DFT results

DFT-r2SCAN predicts that MgNbO6V (P42nm) has a calculated VBM–CBM gap of 1.33 eV.

DFT-r2SCAN gives AlF5Sr (P21/c) a heat of formation of -4.06 eV/atom.

r²SCAN+rVV10 shifted to the HSE06 gap predicts that C8H12Cd2O11 (P-1) has an absorption threshold for vertical transitions at α = 1 μm⁻¹ of 6.35 eV, a calculated optical absorption onset relative to Eg of 0.18 eV, an absorption threshold for vertical transitions at α = 10 μm⁻¹ of 6.99 eV, a 589 nm absorption coefficient due to k-conserving transitions of 0.00 per μm and a η_max of an ideal 0.5 μm thick solar cell (direct transitions only) of 0.0 %.

DFT-r2SCAN predicts that AsBa2Pd4Sn3 (P-4m2) has a Ba 5p orbital occupancy per atom of 6.0, a band center ε_5p − EF of occupied Ba states of -13.47 eV, a Pd 4d orbital occupancy per atom of 9.4, a band center ε_4d − EF of occupied Pd states of -3.14 eV, a Sn 5s orbital occupancy per atom of 1.6 and a band center ε_5s − EF of occupied Sn states of -7.38 eV.

DFT-r2SCAN gives Bi2HfRh2Ti (Pm) an average Bader volume per Hf atom of 15.3 Å3, an average Bader volume per Ti atom of 12.0 Å3, an average Bader volume per Rh atom of 22.4 Å3 and an average Bader volume per Bi atom of 26.7 Å3.

r²SCAN+rVV10 gives CH6N2O3 (Pbcn) an energy separation between the two highest valence bands of 0.00 eV.

DFT-r2SCAN gives Ba4GaZn3 (Pmm2) a shortest Zn–Zn distance of 2.47 Å, a closest Zn–Ga contact distance of 2.48 Å and a closest Ba–Zn contact distance of 3.42 Å.

DFT-r2SCAN gives Al2ScZr (Pmmm) a magnetic moment per atom of 0.00 μB per atom.

DFT-r2SCAN predicts that GaIrNiSc (I-4m2) (remark: metallic, and in good metals electrons carry most of the heat) has a bulk/shear modulus ratio of 2.67, a longitudinal acoustic velocity of 4.98 km s⁻¹, a transverse acoustic velocity of 2.49 km s⁻¹, an average elastic wave velocity vm of 2.79 km s⁻¹, a θ_Debye of 342 K and a κ_min of 0.94 W/mK.

DFT-r2SCAN gives Ga5PdSc (P4/mmm) a real part of the dielectric constant at a wavelength of 633 nm of -1.8 and an imaginary part of the dielectric function at 633 nm of 30.

r²SCAN+rVV10 gives NaRb2Sb2Sc (Ibam) a modulus of rigidity of 10.7 GPa, a modulus of elasticity of 27.5 GPa, a transverse contraction ratio of 0.29, a ρ_calc of 3.68 g/cc, a bulk modulus of 21.6 GPa and a Ranganathan–Ostoja-Starzewski anisotropy index of 0.93.

r²SCAN+U predicts that Fe2TiV3(PO4)6 (P1) has a valence-band hole effective mass at an angle of 11° to c of 3.3 m_e, a hole effective mass at 22° from [10−1] of 6.5 m_e and a hole effective mass mh* at 7° from the b* axis of 25 m_e.